[r²SCAN] ScNi2Zn2 in C2/m: unscreened plasma energy of free electrons = 4.25 eV, least unscreened plasma energy over polarisations = 3.97 eV, lowest plasmon = 13.76 eV, plasmonic quality −ε1/ε2 at 633 nm = 0.09, sunlight absorbed by an opaque piece = 41 %, daylight through a 10 nm film = 25 %